Computed values

With r2SCAN, we obtain for intermetallic SrRuRh2Ga4 (R-3m) a resistivity times mean free path along worst axis of 168 ×10⁻¹⁶ Ω m².
With r2SCAN, we obtain for intermetallic HfIrAuZn (I-4m2) a resistivity times mean free path along worst axis of 81.1 ×10⁻¹⁶ Ω m².
With r2SCAN, we obtain for intermetallic Ca2Pd3AuSn4 (P-4m2) a resistivity times mean free path along worst axis of 29.7 ×10⁻¹⁶ Ω m².
Calculations on the calcium tin antimonide CaSn2Sb (P4/mmm) with r2SCAN+rVV10 yield a resistivity times mean free path along worst axis of 13.3 ×10⁻¹⁶ Ω m².
With r2SCAN, we obtain for intermetallic Pt3Ag2 (P-3m1) a resistivity times mean free path along worst axis of 16.6 ×10⁻¹⁶ Ω m².
With r2SCAN, we obtain for intermetallic Ti2WIn (P4/mmm) a resistivity times mean free path along worst axis of 15.1 ×10⁻¹⁶ Ω m².
With r2SCAN, we obtain for intermetallic Sc3Pt2Ga9 (Immm) a resistivity times mean free path along worst axis of 39.4 ×10⁻¹⁶ Ω m².
Calculations on the strontium silver indium sulfide SrAg2InS4 (I-42m) with r2SCAN yield a resistivity times mean free path along worst axis of 457 ×10⁻¹⁶ Ω m².
Calculations on the niobium nickel silicide Nb4NiSi (I422) with r2SCAN yield a resistivity times mean free path along worst axis of 18.5 ×10⁻¹⁶ Ω m².
Calculations on intermetallic Y4Ir3Ga (Pmm2) with r2SCAN yield a resistivity times mean free path along worst axis of 60.0 ×10⁻¹⁶ Ω m².
With r2SCAN, we obtain for the calcium palladium silicide CaPd3Si2 (Imma) a resistivity times mean free path along worst axis of 23.3 ×10⁻¹⁶ Ω m².
Calculations on intermetallic Mg5Ag4Zn (P4/mmm) with r2SCAN yield a resistivity times mean free path along worst axis of 12.7 ×10⁻¹⁶ Ω m².
Calculations on intermetallic Ca3Ag7Al2 (R-3m) with r2SCAN yield a resistivity times mean free path along worst axis of 20.6 ×10⁻¹⁶ Ω m².
With r2SCAN, we obtain for intermetallic MnRu2Zn (P4/mmm) a resistivity times mean free path along worst axis of 33.6 ×10⁻¹⁶ Ω m².
Calculations on MgIn3Ga2 (C2/m) with r2SCAN yield a resistivity times mean free path along worst axis of 15.6 ×10⁻¹⁶ Ω m².
Calculations on YMg2Zn9 (R-3m) with r2SCAN yield a resistivity times mean free path along worst axis of 17.9 ×10⁻¹⁶ Ω m².
With r2SCAN, we obtain for the calcium nickel germanide Ca2Ni2Ge (Fdd2) a resistivity times mean free path along worst axis of 76.8 ×10⁻¹⁶ Ω m².
With r2SCAN+rVV10, we obtain for Bi4As3S (Pm) a resistivity times mean free path along worst axis of 30.8 ×10⁻¹⁶ Ω m².
With r2SCAN, we obtain for the scandium iron germanide Sc2FeGe2 (Pbam) a resistivity times mean free path along worst axis of 28.5 ×10⁻¹⁶ Ω m².
Calculations on Zn4Ga4Al (I4/mmm) with r2SCAN yield a resistivity times mean free path along worst axis of 7.22 ×10⁻¹⁶ Ω m².
Calculations on the calcium palladium boride CaPd5B2 (Immm) with r2SCAN yield a resistivity times mean free path along worst axis of 28.6 ×10⁻¹⁶ Ω m².
With r2SCAN, we obtain for intermetallic CrAl5 (R-3c) a resistivity times mean free path along worst axis of 25.5 ×10⁻¹⁶ Ω m².
Calculations on intermetallic Ni2AuGa2 (P4/mbm) with r2SCAN yield a resistivity times mean free path along worst axis of 17.0 ×10⁻¹⁶ Ω m².
With r2SCAN, we obtain for the magnesium iridium phosphide Mg2IrP (Amm2) a resistivity times mean free path along worst axis of 22.0 ×10⁻¹⁶ Ω m².